DFT results

GaAlSb2 [I-42d], gap: HSE06, wavelength: 365, period: 100, width: 30, height: 150 by an index that was given by hand (remark: with an index that was given by hand) => wire-grid polarisation extinction ratio for 365 nm light 57.3 dB, pass-axis transmittance of the wire grid at 365 nm 59 %, real part of the film's complex refractive index at 365 nm 3.89, imaginary refractive index k of the film at 365 nm 2.48
Hf4Sb3Te5 [Pmm2] by Meep, on r2SCAN => wire-grid polarisation extinction ratio for 365 nm light 40.9 dB, pass-axis transmittance of the wire grid at 365 nm 62 %
Si2Te [Cmcm] by Meep, on r2SCAN+D4 => wire-grid polarisation extinction ratio for 365 nm light 25.4 dB, pass-axis transmittance of the wire grid at 365 nm 61 %
MoAlSi [P3212] by Meep, on r2SCAN => wire-grid polarisation extinction ratio for 365 nm light 46.0 dB, pass-axis transmittance of the wire grid at 365 nm 58 %
ZrOsSb [F-43m] by Meep, on r2SCAN => wire-grid polarisation extinction ratio for 365 nm light 41.0 dB, pass-axis transmittance of the wire grid at 365 nm 61 %
HfTi2O3 [P-6] by Meep, on r2SCAN+U with the gap of HSE06 => wire-grid polarisation extinction ratio for 365 nm light 21.6 dB, pass-axis transmittance of the wire grid at 365 nm 65 %
ScHf4Ir3Pt2Sn2Bi2Te [Imm2] by Meep, on r2SCAN with the gap of HSE06 => wire-grid polarisation extinction ratio for 365 nm light 62.7 dB
NiPd4O5 [P42/m] by Meep, on r2SCAN+U with the gap of HSE06 => wire-grid polarisation extinction ratio for 365 nm light 21.5 dB, pass-axis transmittance of the wire grid at 365 nm 69 %
Ta2MoSi6 [C222] by Meep, on r2SCAN => wire-grid polarisation extinction ratio for 365 nm light 60.2 dB, pass-axis transmittance of the wire grid at 365 nm 58 %
TaW2Si6 [I4/mmm], gap: HSE06, wavelength: 365, period: 100, width: 30, height: 150 by an index that was given by hand (remark: with an index that was given by hand) => wire-grid polarisation extinction ratio for 365 nm light 55.5 dB, pass-axis transmittance of the wire grid at 365 nm 58 %, real part of the film's complex refractive index at 365 nm 4.05, imaginary refractive index k of the film at 365 nm 2.31
3R-moly disulfide [R3m], gap: HSE06, wavelength: 365, period: 100, width: 30, height: 150 by an index that was given by hand (remark: a lower bound, with an index that was given by hand) => wire-grid polarisation extinction ratio for 365 nm light 67.6 dB
Li4CuAgSb2 [I-42d] by Meep, on r2SCAN+rVV10 with the gap of HSE06 => wire-grid polarisation extinction ratio for 365 nm light 55.1 dB, pass-axis transmittance of the wire grid at 365 nm 58 %
YGaGe [Cmcm] by Meep, on r2SCAN => wire-grid polarisation extinction ratio for 365 nm light 31.9 dB, pass-axis transmittance of the wire grid at 365 nm 68 %
ThPdSn [F-43m] by Meep, on r2SCAN with the gap of HSE06 => wire-grid polarisation extinction ratio for 365 nm light 30.6 dB, pass-axis transmittance of the wire grid at 365 nm 65 %
Hf2FeNiAs2 [I-42d] by Meep, on r2SCAN with the gap of HSE06 (remark: a lower bound) => wire-grid polarisation extinction ratio for 365 nm light 67.6 dB
HfTiTa2Re4 [P4/mmm] by Meep, on r2SCAN => wire-grid polarisation extinction ratio for 365 nm light 52.4 dB, pass-axis transmittance of the wire grid at 365 nm 58 %
TaVIr2Ge2 [P-4m2] by Meep, on r2SCAN with the gap of HSE06 => wire-grid polarisation extinction ratio for 365 nm light 50.2 dB, pass-axis transmittance of the wire grid at 365 nm 60 %
Mg3BiN [P63/mmc] by Meep, on r2SCAN with the gap of HSE06 => wire-grid polarisation extinction ratio for 365 nm light 55.7 dB, pass-axis transmittance of the wire grid at 365 nm 59 %
Li4In7AlGe4Sb4 [P3m1] by Meep, on r2SCAN+rVV10 with the gap of HSE06 => wire-grid polarisation extinction ratio for 365 nm light 42.1 dB, pass-axis transmittance of the wire grid at 365 nm 63 %
Ag6Sn3Ge3Si4P12 [Cm] by Meep, on r2SCAN with the gap of HSE06 => wire-grid polarisation extinction ratio for 365 nm light 66.7 dB, pass-axis transmittance of the wire grid at 365 nm 58 %
Hf3Ta2Si3B [P63/mcm] by Meep, on r2SCAN => wire-grid polarisation extinction ratio for 365 nm light 31.7 dB, pass-axis transmittance of the wire grid at 365 nm 65 %
Sc2Pt2GeTe [I-42d] by Meep, on r2SCAN with the gap of HSE06 => wire-grid polarisation extinction ratio for 365 nm light 39.6 dB, pass-axis transmittance of the wire grid at 365 nm 63 %
Ge2SbAs3 [Pbam] by Meep, on r2SCAN+rVV10 with the gap of HSE06 => wire-grid polarisation extinction ratio for 365 nm light 66.7 dB, pass-axis transmittance of the wire grid at 365 nm 58 %
Mo3N2 [R-3m], gap: HSE06, wavelength: 365, period: 100, width: 30, height: 150 by an index that was given by hand (remark: with an index that was given by hand) => wire-grid polarisation extinction ratio for 365 nm light 53.1 dB, pass-axis transmittance of the wire grid at 365 nm 59 %, real part of the film's complex refractive index at 365 nm 3.84, imaginary refractive index k of the film at 365 nm 2.60